First-principles data

Pd₄Au₃Ag in #12, -1.5% (100) biaxial strain by PBE => calculated band gap 0.00 eV
Ge₂SbAsS₅ in #156 by PBE => calculated band gap 0.50 eV
lonsdaleite (carbon), at 6 GPa by PBEsol+D3 => calculated band gap 2.98 eV [measured: C (diamond, Fd-3m) at ambient pressure: band gap = 5.3 eV (0 K)]
In₂AlSb₃ in #156 by B3LYP => calculated band gap 1.30 eV
sodium monoxide in #194 by PBEsol => calculated band gap 1.49 eV
MgAg3 in P63/mmc by PBE+D3(BJ) => calculated band gap 0.00 eV
ScNbGe2 in Amm2 by rSCAN => calculated band gap 0.00 eV
YW₆P₄Cl₄ in #2 by PBE => calculated band gap 0.00 eV
ordered Ba₀.₅Sr₀.₅RuO₃ in #44, +2% (001) biaxial strain by WC => calculated band gap 0.00 eV
PtP2SnSe6 in C2, -0.5% uniaxial strain along [001] by PBE => calculated band gap 0.56 eV
MnFe₄Ni₁₁ in #8 by PBE => calculated band gap 0.00 eV
SnGeSi2O8 in P1, +1% biaxial strain in the (001) plane by PBE => calculated band gap 3.07 eV
titanium orthosilicate in #65 by mBJ => calculated band gap 2.23 eV
InSbOF₅ in #12 by r2SCAN => calculated band gap 0.63 eV
Cd3S2Se in P3m1 by PBE+D3(BJ) => calculated band gap 0.59 eV
NbSeF2 in P4/mmm, on the lattice of NbSF2 by PBEsol => calculated band gap 0.00 eV
ordered Ga₀.₆Al₀.₄P in #160 by PBE+D4 => calculated band gap 1.54 eV
ordered Ge₀.₅Si₀.₅O₂ in #4 by PW91 => calculated band gap 4.05 eV
antifluorite Na2Se in Fm-3m, +2% biaxial strain in the (110) plane by HSE06@PBE => calculated band gap 2.81 eV
MgCdZn2O4 in Amm2, +0.8% uniaxial strain along [010] by PBEsol => calculated band gap 0.65 eV
InGaO₃ in #8, under uniaxial strain of -2% in the [010] direction by PBE => calculated band gap 1.24 eV [measured: unstrained InGaO3 (β-Ga2O3 type, C2/m): band gap = 3.3 eV (approximate)]
CaMgCl₄ in #12, under uniaxial strain of +2% in the [010] direction by r2SCAN+D4 => calculated band gap 5.71 eV
ordered GaP₀.₂As₀.₄Sb₀.₄ in #8 by PBE+D3(BJ) => calculated band gap 0.00 eV
Pt4SiGe3 in Pm, -3.6% biaxial strain in the (001) plane, other dimensions held by PBEsol => calculated band gap 0.00 eV
GeTiO₄ in #65 by PBE => calculated band gap 1.20 eV
manganous chloride in #164 by HSEsol (remark: not the ground state) => calculated band gap 4.50 eV
Ca₃Ag₃P₂As in #174 by r2SCAN => calculated band gap 0.00 eV
YSc₂InN₄ in #139, in the YSc₂GaN₄ lattice by PBEsol => calculated band gap 0.32 eV
YScAl₂N₄ in #5 by PBEsol0 => calculated band gap 2.72 eV
beta-cristobalite silicon(IV) oxide in #122 by PBEsol => calculated band gap 5.80 eV [measured: SiO2 (quartz, P3121): band gap = 9.0 eV (approximate)]
Fe₅CoSe₆ in #164, under uniaxial strain of -0.75% in the [112̄0] direction by PBE => calculated band gap 0.00 eV
W₆ZnSiSe₆ in #174, under uniaxial strain of +0.75% in the [0001] direction by LAK => calculated band gap 0.00 eV